HSE06 on r2SCAN geometries run on amorphous phase of In-Ga-Zn-O with 5:1:6 cation stoichiometry, O atom (bonded to 2 Ga and 1 Zn; 3.35 Å from the defect) at an O vacancy (charge 0; the missing O was bonded to 2 In, 1 Ga and 1 Zn; nearest metals Ga at 1.6 Å, In at 1.8 Å, Zn at 2.3 Å, In at 2.7 Å and In at 3.5 Å) (remark: such values missed their lab check; a learned potential made the glass) finished: quadrupole coupling C_Q of ¹⁷O = 5.03 MHz
r2SCAN meta-GGA run on amorphous phase of In-Ga-Zn-O with 2:1:1 cation stoichiometry, O atom (bonded to 3 In; 3.63 Å from the defect) at interstitial H (charge +1; as a hydroxyl; nearest metals Zn at 2.3 Å, Zn at 2.3 Å, In at 2.6 Å, Ga at 2.8 Å and In at 3.0 Å) (remark: such values missed their lab check; a learned potential made the glass) finished: quadrupole coupling C_Q of ¹⁷O = 4.78 MHz, field-gradient asymmetry η = 0.14
r2SCAN meta-GGA run on a-InZnO (In:Zn = 5:1), O atom (bonded to 4 In at 2.11 to 2.38 Å), quenched sample no. 1, free of defects (remark: such values missed their lab check; a learned potential made the glass) finished: quadrupole coupling C_Q of ¹⁷O = -2.26 MHz, field-gradient asymmetry η = 0.61
HSE06 on r2SCAN geometries run on amorphous In-Ga-Zn oxide (In:Ga:Zn = 2:2:1), O atom (bonded to 3 In; 3.28 Å from the defect) at interstitial H (charge +1; as a hydroxyl; nearest metals In at 2.3 Å, In at 2.6 Å, In at 2.7 Å, In at 2.7 Å and Ga at 3.0 Å) (remark: such values missed their lab check; a learned potential made the glass; includes a lasting rearrangement of the glass) finished: quadrupole coupling C_Q of ¹⁷O = -3.90 MHz
r2SCAN meta-GGA run on amorphous In-Ga-Zn oxide (In:Ga:Zn = 3:2:1), O atom (bonded to 3 In; to 3 In and 1 Ga without the defect; 3.53 Å from the defect) at interstitial H (charge -1; as a hydroxyl; nearest metals In at 2.6 Å, In at 2.7 Å, In at 2.9 Å, In at 2.9 Å and Ga at 3.2 Å) (remark: such values missed their lab check; a learned potential made the glass; it may ionize in a larger cell; metals trap two of the electrons, and in HSE06 such forms are almost never as stable as charge +1) finished: quadrupole coupling C_Q of ¹⁷O = -3.41 MHz, field-gradient asymmetry η = 0.72
LAK on r2SCAN geometries run on amorphous phase of In-Ga-Zn-O with 1:1:4 cation stoichiometry, O atom (bonded to 2 In and 2 Zn; to 2 In and 1 Zn without the defect; 3.46 Å from the defect) at an O vacancy holding one H (charge -1; as H on metal; the missing O was bonded to 1 In, 1 Ga and 2 Zn; nearest metals Zn at 1.6 Å, In at 1.6 Å, Zn at 2.1 Å, Zn at 2.4 Å and Ga at 2.9 Å) (remark: such values missed their lab check; a learned potential made the glass; it may ionize in a larger cell; metals trap two of the electrons, and in HSE06 such forms are almost never as stable as charge +1; the sign means little, as η is near 1) finished: quadrupole coupling C_Q of ¹⁷O = 1.34 MHz
LAK on r2SCAN geometries run on amorphous InGaZnO4 (cooled at 270 K/ps), O atom (bonded to 2 In and 1 Zn; to 3 In and 1 Zn without the defect; 2.70 Å from the defect) at an O vacancy holding one H (charge -1; as H on metal; the missing O was bonded to 2 In, 1 Ga and 1 Zn; nearest metals Zn at 1.8 Å, In at 1.8 Å, Ga at 1.9 Å, In at 2.7 Å and Ga at 3.3 Å) (remark: such values missed their lab check; a learned potential made the glass; it may ionize in a larger cell; metals trap two of the electrons, and in HSE06 such forms are almost never as stable as charge +1; includes a lasting rearrangement of the glass; the sign means little, as η is near 1) finished: quadrupole coupling C_Q of ¹⁷O = 3.94 MHz
LAK on r2SCAN geometries run on amorphous Ga-Zn oxide (Ga:Zn = 1:5), O atom (bonded to 1 Ga and 3 Zn; 3.81 Å from the defect) at interstitial H (charge -1; as a hydroxyl; nearest metals Zn at 2.3 Å, Zn at 2.4 Å, Ga at 2.5 Å, Zn at 2.5 Å and Zn at 2.6 Å) (remark: such values missed their lab check; a learned potential made the glass; it may ionize in a larger cell; metals trap two of the electrons, and in HSE06 such forms are almost never as stable as charge +1; includes a lasting rearrangement of the glass) finished: quadrupole coupling C_Q of ¹⁷O = -2.54 MHz
LAK on r2SCAN geometries run on amorphous phase of In-Ga-Zn-O with 4:1:1 cation stoichiometry, O atom (bonded to 1 In, 1 Ga and 1 Zn; 3.58 Å from the defect) at interstitial H (charge +1; as a hydroxyl; nearest metals In at 2.7 Å, In at 2.8 Å, In at 2.9 Å, In at 3.0 Å and In at 3.1 Å) (remark: such values missed their lab check; a learned potential made the glass; includes a lasting rearrangement of the glass) finished: quadrupole coupling C_Q of ¹⁷O = 3.97 MHz
LAK on r2SCAN geometries run on a-InZnO (In:Zn = 1:5), O atom (bonded to 1 In and 3 Zn; 3.06 Å from the defect) at interstitial H (charge -1; as a hydroxyl; nearest metals Zn at 2.4 Å, Zn at 2.4 Å, Zn at 2.6 Å, Zn at 2.8 Å and Zn at 2.9 Å) (remark: such values missed their lab check; a learned potential made the glass; it may ionize in a larger cell; metals trap two of the electrons, and in HSE06 such forms are almost never as stable as charge +1; includes a lasting rearrangement of the glass) finished: quadrupole coupling C_Q of ¹⁷O = 1.39 MHz
LAK on r2SCAN geometries run on amorphous phase of In-Ga-Zn-O with 2:1:2 cation stoichiometry, O atom (bonded to 3 In and 1 Zn; 2.61 Å from the defect) at interstitial H (charge -1; as H on metal; nearest metals Zn at 1.7 Å, Zn at 1.7 Å, In at 2.7 Å, In at 3.2 Å and Zn at 3.4 Å) (remark: such values missed their lab check; a learned potential made the glass; usually not the lowest form at this charge) finished: quadrupole coupling C_Q of ¹⁷O = -2.21 MHz
LAK on r2SCAN geometries run on a-InZnO (In:Zn = 1:2), O atom (bonded to 2 In and 2 Zn; 3.56 Å from the defect) at an O vacancy (charge +2; the missing O was bonded to 2 In and 2 Zn; nearest metals In at 2.2 Å, Zn at 2.3 Å, Zn at 2.4 Å, In at 2.6 Å and Zn at 3.4 Å) (remark: such values missed their lab check; a learned potential made the glass; includes a lasting rearrangement of the glass) finished: quadrupole coupling C_Q of ¹⁷O = 1.71 MHz
HSE06 on r2SCAN geometries run on amorphous phase of In-Ga-Zn-O with 1:3:6 cation stoichiometry, O atom (neighbours Zn at 1.88 Å (which has 3 O), Zn at 1.97 Å (4 O), Zn at 1.99 Å (4 O), In at 2.25 Å (6 O); 3.62 Å from the defect) at an O vacancy holding one H (charge -1; as H on metal; the missing O was bonded to 1 In and 2 Zn; nearest metals Zn at 1.8 Å, In at 2.1 Å, Zn at 2.8 Å, Zn at 2.8 Å and Zn at 3.0 Å) (remark: such values missed their lab check; a learned potential made the glass; it may ionize in a larger cell; metals trap two of the electrons, and in HSE06 such forms are almost never as stable as charge +1) finished: quadrupole coupling C_Q of ¹⁷O = -1.73 MHz, field-gradient asymmetry η = 0.87
r2SCAN meta-GGA run on amorphous In-Zn oxide (In:Zn = 1:1), O atom (bonded to 2 In and 1 Zn at 1.99 to 2.12 Å), defect-free, quenched sample 1 (remark: such values missed their lab check; a learned potential made the glass; the sign means little, as η is near 1) finished: quadrupole coupling C_Q of ¹⁷O = -3.46 MHz, field-gradient asymmetry η = 0.98
HSE06 on r2SCAN geometries run on amorphous phase of In-Ga-Zn-O with 10:1:1 cation stoichiometry, O atom (bonded to 3 In and 1 Ga; 2.84 Å from the defect) at interstitial H (charge +1; as a hydroxyl; nearest metals In at 2.6 Å, In at 2.6 Å, Ga at 2.7 Å, In at 3.1 Å and Zn at 3.2 Å) (remark: such values missed their lab check; a learned potential made the glass) finished: quadrupole coupling C_Q of ¹⁷O = -2.22 MHz
r2SCAN meta-GGA run on a-InGaO (In:Ga = 3:1), O atom (bonded to 4 In at 2.07 to 2.60 Å), quenched sample no. 1, free of defects (remark: such values missed their lab check; a learned potential made the glass) finished: quadrupole coupling C_Q of ¹⁷O = 4.01 MHz, field-gradient asymmetry η = 0.19
HSE06 on r2SCAN geometries run on amorphous In-Ga-Zn oxide (In:Ga:Zn = 3:1:1), O atom (bonded to 3 In; 2.93 Å from the defect) at an O vacancy holding one H (charge +1; as H on metal; the missing O was bonded to 1 In and 3 Zn; nearest metals Zn at 2.0 Å, Zn at 2.1 Å, Zn at 2.4 Å, In at 2.5 Å and In at 3.0 Å) (remark: such values missed their lab check; a learned potential made the glass) finished: quadrupole coupling C_Q of ¹⁷O = 5.05 MHz
r2SCAN with semicore states run on amorphous phase of In-Ga-Zn-O with 4:2:3 cation stoichiometry, O atom (bonded to 2 In and 1 Ga at 1.84 to 2.09 Å), quenched sample no. 1, free of defects (remark: such values missed their lab check; a learned potential made the glass) finished: quadrupole coupling C_Q of ¹⁷O = 4.21 MHz
r2SCAN meta-GGA run on amorphous phase of In-Ga-Zn-O with 1:3:2 cation stoichiometry, O atom (bonded to 2 Ga and 1 Zn; 3.87 Å from the defect) at interstitial H (charge -1; as a hydroxyl; nearest metals Zn at 2.5 Å, In at 2.7 Å, Ga at 2.8 Å, In at 2.8 Å and In at 3.0 Å) (remark: such values missed their lab check; a learned potential made the glass; metals trap two of the electrons, and in HSE06 such forms are almost never as stable as charge +1; includes a lasting rearrangement of the glass) finished: quadrupole coupling C_Q of ¹⁷O = 5.33 MHz, field-gradient asymmetry η = 0.62
LAK on r2SCAN geometries run on a-InGaO (In:Ga = 1:2), O atom (bonded to 1 In and 2 Ga; 2.87 Å from the defect) at an O vacancy holding two H (charge +2; as one H on metal and a hydroxyl; the missing O was bonded to 4 Ga; nearest metals Ga at 1.8 Å, Ga at 2.0 Å, Ga at 2.2 Å, Ga at 2.2 Å and Ga at 3.3 Å) (remark: such values missed their lab check; a learned potential made the glass) finished: quadrupole coupling C_Q of ¹⁷O = 4.63 MHz
HSE06 on r2SCAN geometries run on amorphous Ga-Zn oxide (Ga:Zn = 2:1), O atom (bonded to 2 Ga and 1 Zn at 1.82 to 1.99 Å), defect-free, quenched sample 2 (remark: such values missed their lab check; a learned potential made the glass) finished: quadrupole coupling C_Q of ¹⁷O = 6.39 MHz
LAK on r2SCAN geometries run on amorphous phase of In-Ga-Zn-O with 1:1:2 cation stoichiometry, O atom (bonded to 1 In, 1 Ga and 2 Zn; 3.69 Å from the defect) at interstitial H (charge +1; as a hydroxyl; nearest metals Ga at 2.3 Å, Zn at 2.4 Å, Zn at 2.5 Å, Zn at 2.6 Å and In at 3.1 Å) (remark: such values missed their lab check; a learned potential made the glass) finished: quadrupole coupling C_Q of ¹⁷O = 3.72 MHz
LAK on r2SCAN geometries run on amorphous phase of In-Ga-Zn-O with 3:1:2 cation stoichiometry, O atom (bonded to 2 In, 1 Ga and 1 Zn; to 1 In, 1 Ga and 1 Zn without the defect; 3.54 Å from the defect) at an O vacancy (charge +2; the missing O was bonded to 2 In and 1 Zn; nearest metals Zn at 2.0 Å, In at 2.3 Å, In at 2.6 Å, Ga at 3.2 Å and Zn at 3.3 Å) (remark: such values missed their lab check; a learned potential made the glass; the sign means little, as η is near 1) finished: quadrupole coupling C_Q of ¹⁷O = -1.97 MHz
r2SCAN meta-GGA run on amorphous Ga2O3, O atom (bonded to 2 Ga; to 3 Ga without the defect; 2.11 Å from the defect) at an O vacancy (charge +2; the missing O was bonded to 3 Ga; nearest metals Ga at 1.9 Å, Ga at 2.0 Å, Ga at 2.1 Å, Ga at 2.7 Å and Ga at 2.9 Å) (remark: such values missed their lab check; a learned potential made the glass) finished: quadrupole coupling C_Q of ¹⁷O = 5.00 MHz, field-gradient asymmetry η = 0.66